| compound | symmetry | theory | result |
|---|---|---|---|
| I3KP | P-1 | r²SCAN+rVV10 | calculated direct gap E_g^dir 2.36 eV; calculated E_g^SOC 2.23 eV |
| Cr2O8P2Zn | C2/c | HSE06 | calculated direct gap E_g^dir 3.54 eV |
| AcBaCeN3 | P21/m | HSE06 | calculated direct gap E_g^dir 1.88 eV; calculated E_g^SOC 1.81 eV; calculated lowest direct bandgap including spin-orbit interaction 1.81 eV |
| Cd2Cl8Pd | C2/m | HSE06 | calculated direct gap E_g^dir 2.31 eV; calculated E_g^SOC 2.24 eV |
| CuPbSe3Y | Cmcm | HSE06 | calculated direct gap E_g^dir 2.16 eV; calculated E_g^SOC 1.66 eV; calculated lowest direct bandgap including spin-orbit interaction 1.91 eV |
| Ca5Cu2N4 | P4/ncc | HSE06 | calculated direct gap E_g^dir 1.21 eV; calculated E_g^SOC 1.19 eV |
| Br6NpY | C2 | HSE06 | calculated direct gap E_g^dir 3.40 eV |
| AcO6PuRb2 | Fm-3m | r2SCAN | calculated direct gap E_g^dir 2.04 eV; calculated E_g^SOC 1.38 eV |